DFT results

| Compound | Space group | Method | Result |
|---|---|---|---|
| Rh3Ba2 | Cmce | r2SCAN | imaginary part of the interband dielectric function at 0.5 eV 60; imaginary part of the interband dielectric function at 0.75 eV 47; imaginary part of the interband dielectric function at 1 eV 33; imaginary part of the interband dielectric function at 1.25 eV 21; imaginary part of the interband dielectric function at 1.5 eV 17; imaginary part of the interband dielectric function at 2 eV 16 |
| Hf2PS | R3m | r2SCAN | imaginary part of the interband dielectric function at 0.5 eV 36; imaginary part of the interband dielectric function at 0.75 eV 37; imaginary part of the interband dielectric function at 1 eV 35; imaginary part of the interband dielectric function at 1.25 eV 26; imaginary part of the interband dielectric function at 1.5 eV 27; imaginary part of the interband dielectric function at 2 eV 22 |
| Zn17Al2 | R-3m | r2SCAN | imaginary part of the interband dielectric function at 0.5 eV 224; imaginary part of the interband dielectric function at 0.75 eV 122; imaginary part of the interband dielectric function at 1 eV 74; imaginary part of the interband dielectric function at 1.25 eV 49; imaginary part of the interband dielectric function at 1.5 eV 42; imaginary part of the interband dielectric function at 2 eV 26 |
| In2NbTi3 | P-3m1 | r2SCAN | imaginary part of the interband dielectric function at 0.5 eV 46; imaginary part of the interband dielectric function at 0.75 eV 43; imaginary part of the interband dielectric function at 1 eV 30; imaginary part of the interband dielectric function at 1.25 eV 31; imaginary part of the interband dielectric function at 1.5 eV 31; imaginary part of the interband dielectric function at 2 eV 26 |
| Zr4SiTe2 | I4/mcm | r2SCAN | imaginary part of the interband dielectric function at 3 eV 10; imaginary part of the interband dielectric function at 5 eV 13 |
| divanadium phosphide | Pnma | r2SCAN | imaginary part of the interband dielectric function at 3 eV 16; imaginary part of the interband dielectric function at 5 eV 7.7 |
| PdSrBaO4 | I4mm | r2SCAN | imaginary part of the interband dielectric function at 3 eV 5.2; imaginary part of the interband dielectric function at 5 eV 2.0 |
| GaCu3Ca4 | Pmm2 | r2SCAN | imaginary part of the interband dielectric function at 3 eV 4.5; imaginary part of the interband dielectric function at 5 eV 3.2 |
| Au6Pd6Ba | Immm | r2SCAN | imaginary part of the interband dielectric function at 3 eV 11; imaginary part of the interband dielectric function at 5 eV 5.6 |
| CuSr4 | Pm-3m | r2SCAN | imaginary part of the interband dielectric function at 0.5 eV 33; imaginary part of the interband dielectric function at 0.75 eV 28; imaginary part of the interband dielectric function at 1 eV 22; imaginary part of the interband dielectric function at 1.25 eV 18; imaginary part of the interband dielectric function at 1.5 eV 15; imaginary part of the interband dielectric function at 2 eV 6.4 |
| Mg8Rh2Ag | C2/m | r2SCAN | imaginary part of the interband dielectric function at 3 eV 10; imaginary part of the interband dielectric function at 5 eV 3.6 |
| Sn3AlHf2 | Amm2 | r2SCAN | imaginary part of the interband dielectric function at 3 eV 22; imaginary part of the interband dielectric function at 5 eV 12 |